[r²SCAN] Pca2₁ ZrO2 with 6.25% Sc on cation sites, compensated by vacancies on 1.56% of O sites, clamped to the polar phase's (111) plane at -1% biaxial strain, in its own lowest orientation, one quasi-random Zr30Sc2O63 cell (remark: not checked against measurements): calculated bandgap (counting any defect levels) = 3.85 eV
[r²SCAN] layered hexagonal (held flat) Al0.83Sc0.17N with Y on 8.33% of the cation sites, stress-free, one quasi-random Al36Sc8Y4N48 cell (remark: not checked against measurements): a-axis length = 3.421 angstrom, lattice parameter c = 4.323 angstrom
[PBE0-D3(BJ)//ωB97X-D3(BJ)] the gas-phase dissociative ionization e⁻ + Pt(O2CH)2 → Pt(O2CH)⁺ + O2CH + 2 e⁻ (remark: not checked against measurements): reaction threshold energy from thermochemistry at 0 K = 13.11 eV
[HSE06-D3//r2SCAN+rVV10] HCl adsorbed on fluorinated hexagonal La2O3(0001), with 15.0 F per nm², coverage 0.83 per nm², reacted: split into Cl (on La) and H (on F), 1 Cl-H bond opened (remark: not checked against measurements; one of several forms of this termination; the surface is metastable, as it has a lower form; other products may be lower): reactive adsorption energy relative to the gas-phase molecule (negative = exothermic) = -0.51 eV
[r²SCAN] amorphous In-Ga-Zn oxide (In:Ga:Zn = 3:2:1), O atom (bonded to 2 In and 1 Zn; 3.34 Å from the defect) at interstitial H (charge -1; as H on metal; nearest metals Zn at 1.8 Å, In at 1.9 Å, Ga at 2.9 Å, Zn at 3.1 Å and In at 3.1 Å) (remark: not checked against measurements; a learned potential made the glass; usually not the lowest form at this charge; without the cell's charged background, about 0.2 eV higher per unit of positive charge; with the core hole its sign may differ): initial-state O 1s core-level shift (CLS) from the mean O binding energy in the defect-free film = -0.61 eV, initial-state ΔBE(O 1s) vs. the same atom without the defect = 0.09 eV
[r2SCAN+rVV10] Pca2₁ ZrO2 with 6.25% La on cation sites and compensating vacancies on 1.56% of O sites, dopants filling adjacent cation planes perpendicular to the b axis in turn, stress-free, Zr30La2O63 cell, single domain, axis 1 the long one and 3 along the polarization as counted from fluorite: clamped-ion piezoelectric constant e33 = 0.60 C/m², internal-relaxation part of the piezoelectric stress coefficient e33 = -2.46 C/m², clamped-ion elastic stiffness C33 = 410 GPa
[transition-state theory on RPBE with r2SCAN+rVV10's prefactor] single Ta atom adsorbed on Ir(111) (remark: the same calculation in r2SCAN+rVV10 missed its lab check on barriers): site-to-site jump frequency per path along the easiest direction at 25 °C = 1000 s⁻¹, site-to-site jump frequency per path along the easiest direction at 100 °C = 79000 s⁻¹, site-to-site jump frequency per path along the easiest direction at 250 °C = 1.1e+07 s⁻¹, site-to-site jump frequency per path along the easiest direction at 400 °C = 1.7e+08 s⁻¹
[r2SCAN+rVV10] PSG with a 1:8 P:Si atomic ratio (modeled as Si32P4O74), reaction Si-O + H2 → Si-H + H-O of one molecule with one Si-O bond, at one 1.63 Å bond picked for a low product, with the attacked Si bonded to 4 O, and the leaving O to 2 Si at an angle of 156° to the bond, at the transition state (remark: the glass is a bond-switching model): attacked-Si Bader charge = 3.21 e, q_Bader(leaving O) = -1.52 e, QTAIM charge of the molecule's attacking H atom = -0.54 e, q_Bader(transferred H) = 0.48 e
[RPBE//r2SCAN+rVV10] hydroxylated m-HfO2(-111) with terminal and bridging OH coverages of 2.3 and 2.3 nm⁻², respectively, etch step *Hf + *OH + HF(g) + NH3(g) → *Hf-F + H2O(g) + NH3(g) (HF turning OH into H2O, with NH3 as the proton's relay), 1.31 nm² cell (remark: not checked against measurements): E_ads of both molecules together before reaction (negative if bound) = -1.05 eV, energy of reaction between the separated reactants and the separated products = -0.70 eV, final-state energy before desorption, relative to the separated reactants = -1.60 eV, ΔE_des for both gaseous products = 0.89 eV
[PBE0-D3(BJ)//ωB97X-D3(BJ)] gas-phase reaction TiBr4 + HI → TiBr3I + HBr (remark: the same calculation in ωB97M-V missed its lab check on activation energies): enthalpy barrier at 298 K with respect to the free reactants on the singlet potential energy surface = 47.0 kJ/mol
[HSE06 on r2SCAN+rVV10 geometries] polar orthorhombic ZrO2 with Te substituting for 6.25% of the cations, stress-free, one quasi-random Zr30Te2O64 cell, uniform polarization reversal through the tetragonal structure (remark: not checked against measurements): ΔE_sw (switching barrier) = 57.0 meV per formula unit
[r2SCAN+rVV10//rev-vdW-DF2] CH3CH2CH(ads) → CH3CH2C(ads) + H(ads) on Si-terminated IrSi(011) (axes b < a < c) (remark: not checked against measurements): reaction energy relative to isolated adsorbed species, without coadsorbate interactions = 0.61 eV
[a collision-limit estimate on CCSD(T)//PBE0-D3(BJ)] gas-phase reaction GaH2(OH) → GaH2 + OH (remark: not checked against measurements): upper limit of log10 k∞ (k∞ in s⁻¹) at 200 °C = -32.8, upper limit of log10 k∞ (k∞ in s⁻¹) at 300 °C = -24.0, upper limit of log10 k∞ (k∞ in s⁻¹) at 400 °C = -17.9
[B2GP-PLYP-D3(BJ)//ωB97X-D3(BJ)] cleavage of the CF3CH2CHF–F bond in gas-phase CF3CH2CHF2, parent molecule: 1,1,1,3,3-pentafluoropropane (remark: not checked against measurements): 0 K bond dissociation energy = 4.99 eV
[HSE06 (partly with r2SCAN force constants) + T-matrix] c-silicon, zinc in an interstitial position (Zn_i), neutral (remark: not checked against measurements; from a small supercell, whose images affect the defect strongly): frequency of resonant phonon scattering = 2.7 THz
[B3LYP-D4/C-PCM] second intermediate in the aqueous cleavage of the Si-O bond of Si(OH)3-OB(OH)3⁻ (a cluster model of borosilicate glass) by F⁻, 3 further explicit waters, etchant at 1 mol/L, associative path; at this point: adduct (remark: continuum solvation is poor at so high a charge): length of the Si–O bond to the leaving group = 1.903 angstrom, new Si–F bond length = 1.706 angstrom, angle between the newly formed bond and the leaving-group bond = 178 deg